Computed values

Compound; Symmetry; Functional; E_form [eV/atom]
Sr2Nb2O7; Cmcm; r2SCAN; -3.2